thermal ALD of Ni2Si on Ni-terminated δ-Ni2Si(100) (axes b < a < c) from NiCp(NO), then Si2H6 (doses: 10 Pa for 2 s then 100 Pa for 10 s, with 5 s purges) was studied in a mean-field microkinetic model on optB88-vdW//rev-vdW-DF2 (worse than guessing on published processes) (remark: this model missed its lab check; the precursor already loosens a ligand as it lands; the model has no sink for the precursor's carbon, so any that stays limits growth; saturation is unsure, as dense layers rebuild the surface; self-limited growth, off the film's composition, with solid Si3N4 favoured), where its net Ni deposition per ALD cycle at 100 °C equals 1.6 atoms/nm² and its net Si deposition per ALD cycle at 100 °C equals 3.3 atoms/nm².

the NiSi2 film grown by thermal ALD from sequential Ni(CO)4 and SiH3N(CH3)2 exposures, in that order, on Si-terminated NiSi2(111) (doses: 10 Pa for 2 s then 100 Pa for 10 s, with 5 s purges) was studied in a mean-field microkinetic model on r2SCAN+rVV10//rev-vdW-DF2 (worse than guessing on published processes) (remark: this model missed its lab check; growth from the precursor alone may be false; the model has no sink for the precursor's carbon, so any that stays limits growth; unlimited, CVD-like growth from an endless supply of gas), where its net Ni deposition per ALD cycle at 400 °C equals 8.1 atoms/nm² and its net Si deposition per ALD cycle at 400 °C equals 16 atoms/nm².

thermal ALD of NiSi on Ni/Si-terminated NiSi(111) from Ni(tmeda)Cl2, then SiH2Cl2 (doses: 10 Pa for 2 s then 100 Pa for 10 s, with 5 s purges, tmeda: tetramethylethylenediamine) was studied in a mean-field microkinetic model on optB88-vdW//rev-vdW-DF2 (worse than guessing on published processes) (remark: this model missed its lab check; growth from the precursor alone may be false; the model has no sink for the precursor's carbon, so any that stays limits growth; some by-products' volatility is assumed; no growth of NiSi; that may be false, as this functional puts deposition too far uphill; not yet steady; deposition starts late, within 200 more cycles), where its net Ni deposition per ALD cycle at 200 °C equals 0.062 atoms/nm² and its net Si deposition per ALD cycle at 200 °C equals 0.00 atoms/nm².